Simulation summary

The metal atom (of those within 4 Å) whose 1s level changes most at interstitial H (charge +1) in amorphous In-Ga oxide (In:Ga = 3:1) was studied in r2SCAN (remark: such values missed their lab check, which had only other elements; a learned potential made the glass; some sites include a lasting rearrangement of the glass), where its mean abs(C_Q) of ¹¹⁵In over 25 sites where the atom is In equals 181 MHz, its smallest ¹¹⁵In NMR quadrupolar coupling magnitude C_Q among 25 sites where the atom in question is indium equals 55 MHz, its unsigned quadrupolar coupling C_Q of the ¹¹⁵In nucleus, greatest value among 25 sites where the species is In equals 329 MHz, its 1σ dispersion in the magnitude of C_Q (e²qQ/h) for ¹¹⁵In over 25 indium sites equals 64 MHz, its mean absolute nuclear quadrupole coupling constant C_Q of indium-115 across the 8 sites with 5 bonded oxygen neighbours equals 171 MHz and its mean absolute nuclear quadrupole coupling constant C_Q of indium-115 across the 15 sites with 6 bonded oxygen neighbours equals 186 MHz.